Calculations on a self-trapped hole in Li4GeO4 (Cmcm) with r2SCAN meta-GGA yield a polaron stabilization energy of 0.81 eV, an E_t − E_v of 2.10 eV, a strain energy of the distorted lattice of 1.29 eV and a hopping activation energy E_a of 0.08 eV. With r2SCAN+rVV10, we obtain for a self-trapped hole (STH) in K4GeSe4 (P-43n, cubic) a polaron stabilization energy of 0.50 eV, an E_t − E_v of 1.30 eV and a strain energy of the distorted lattice of 0.80 eV. With r2SCAN+rVV10, we obtain for a self-trapped electron polaron in InAl2Sb3 (Cc, monoclinic) (remark: no self-trapped carrier was found) a polaron stabilization energy of 0.00 eV. With r2SCAN meta-GGA, we obtain for a self-trapped hole (STH) in Y2ScInS6 (R3, rhombohedral) a polaron stabilization energy of 0.15 eV, an E_t − E_v of 1.06 eV and a strain energy of the distorted lattice of 0.91 eV. With r2SCAN meta-GGA, we obtain for a self-trapped hole (STH) in M-terbium tantalate a polaron stabilization energy of 0.45 eV, an E_t − E_v of 1.53 eV, a strain energy of the distorted lattice of 1.08 eV and a hopping activation energy E_a of 0.20 eV. With r2SCAN meta-GGA, we obtain for a self-trapped electron polaron in IrSb2 (P21/c, monoclinic) (remark: no self-trapped carrier was found) a polaron stabilization energy of 0.00 eV. With r2SCAN+rVV10, we obtain for a self-trapped electron polaron in PdGeSeS2 (C2/m, monoclinic) (remark: no self-trapped carrier was found) a polaron stabilization energy of 0.00 eV. With r2SCAN meta-GGA, we obtain for a self-trapped electron polaron in RbGaCr2O8 (C2/m, monoclinic) a polaron stabilization energy of 0.55 eV, a trap level below the conduction band edge of 1.34 eV and a strain energy of the distorted lattice of 0.79 eV. Calculations on a self-trapped hole in HgP2 (P43212) with r2SCAN meta-GGA (remark: no self-trapped carrier was found) yield a polaron stabilization energy of 0.00 eV. Calculations on a self-trapped hole (STH) in K3Al2As3 (P21/m, monoclinic) with r2SCAN+rVV10 (remark: no self-trapped carrier was found) yield a polaron stabilization energy of 0.00 eV. Calculations on a self-trapped hole (STH) in cinnabar mercury telluride with r2SCAN+rVV10 (remark: no self-trapped carrier was found) yield a polaron stabilization energy of 0.00 eV. With r2SCAN meta-GGA, we obtain for a self-trapped hole (STH) in double perovskite strontium aluminum niobate a polaron stabilization energy of 0.22 eV, an E_t − E_v of 1.02 eV and a strain energy of the distorted lattice of 0.80 eV. With r2SCAN+rVV10, we obtain for a self-trapped hole in 1T-HfS2 (P-3m1) (remark: no self-trapped carrier was found) a polaron stabilization energy of 0.00 eV. Calculations on a self-trapped hole (STH) in RhGeTe (Pbca, orthorhombic) with r2SCAN meta-GGA (remark: no self-trapped carrier was found) yield a polaron stabilization energy of 0.00 eV. With r2SCAN meta-GGA, we obtain for a self-trapped hole (STH) in CdGa4As4Se (R3m, rhombohedral) (remark: no self-trapped carrier was found) a polaron stabilization energy of 0.00 eV. Calculations on a self-trapped electron polaron in SrNb2O4 (Pbcm, orthorhombic) with r2SCAN meta-GGA (remark: no self-trapped carrier was found) yield a polaron stabilization energy of 0.00 eV. Calculations on a self-trapped electron polaron in InSiSe3 (P-31m, trigonal) with r2SCAN+rVV10 (remark: no self-trapped carrier was found) yield a polaron stabilization energy of 0.00 eV. With r2SCAN meta-GGA, we obtain for a self-trapped hole (STH) in benitoite-type BaSi4O9 a polaron stabilization energy of 0.69 eV, an E_t − E_v of 1.95 eV, a strain energy of the distorted lattice of 1.26 eV and a hopping activation energy E_a of 0.06 eV. Calculations on a self-trapped electron polaron in TaVO5 (P21/c, monoclinic) with r2SCAN meta-GGA yield a polaron stabilization energy of 0.20 eV, a trap level below the conduction band edge of 1.04 eV and a strain energy of the distorted lattice of 0.84 eV. With r2SCAN meta-GGA, we obtain for a self-trapped hole (STH) in yttrium molybdate (Pba2, orthorhombic) a polaron stabilization energy of 0.66 eV, an E_t − E_v of 1.62 eV, a strain energy of the distorted lattice of 0.96 eV and a hopping activation energy E_a of 0.66 eV. Calculations on a self-trapped hole (STH) in Ba(AsF6)F (P-1, triclinic) with r2SCAN meta-GGA yield a polaron stabilization energy of 1.82 eV, an E_t − E_v of 4.50 eV and a strain energy of the distorted lattice of 2.68 eV. Calculations on a self-trapped electron polaron in ordered Sr0.5Ca0.5Se (P4/nmm, tetragonal) with r2SCAN+rVV10 (remark: no self-trapped carrier was found) yield a polaron stabilization energy of 0.00 eV. With r2SCAN meta-GGA, we obtain for a self-trapped electron polaron in corundum-type indium(III) oxide (remark: no self-trapped carrier was found) a polaron stabilization energy of 0.00 eV. Calculations on a self-trapped hole (STH) in BiAl2S4 (P4/nnc, tetragonal) with r2SCAN meta-GGA yield a polaron stabilization energy of 0.30 eV, an E_t − E_v of 0.93 eV and a strain energy of the distorted lattice of 0.63 eV. Calculations on a self-trapped electron polaron in MgGaF5 (C2221, orthorhombic) with r2SCAN meta-GGA yield a polaron stabilization energy of 0.63 eV, a trap level below the conduction band edge of 3.02 eV, a strain energy of the distorted lattice of 2.39 eV and a hopping activation energy E_a of 0.51 eV. With r2SCAN meta-GGA, we obtain for a self-trapped hole in La2Pd2O5 (P42/m) a polaron stabilization energy of 0.23 eV, an E_t − E_v of 0.62 eV and a strain energy of the distorted lattice of 0.39 eV. Calculations on a self-trapped electron polaron in C16H13ClO2S (P-1, triclinic) with r2SCAN+rVV10 (remark: the carrier may be free) yield a polaron stabilization energy of 0.09 eV, a trap level below the conduction band edge of 0.24 eV and a strain energy of the distorted lattice of 0.15 eV. Calculations on a self-trapped hole (STH) in SrTe2F10 (C2/c, monoclinic) with r2SCAN+rVV10 yield a polaron stabilization energy of 1.39 eV, an E_t − E_v of 3.95 eV and a strain energy of the distorted lattice of 2.56 eV. Calculations on a self-trapped hole in InGa2As3 (Cc) with r2SCAN+rVV10 (remark: no self-trapped carrier was found) yield a polaron stabilization energy of 0.00 eV. Calculations on a self-trapped hole in HgCd3Te4 (I-42m) with r2SCAN+rVV10 (remark: no self-trapped carrier was found) yield a polaron stabilization energy of 0.00 eV. With r2SCAN meta-GGA, we obtain for a self-trapped electron in SrHfO3 (Pnma) (remark: no self-trapped carrier was found) a polaron stabilization energy of 0.00 eV. With r2SCAN+rVV10, we obtain for a self-trapped electron polaron in indium(III) selenide (Imm2, orthorhombic) (remark: no self-trapped carrier was found) a polaron stabilization energy of 0.00 eV.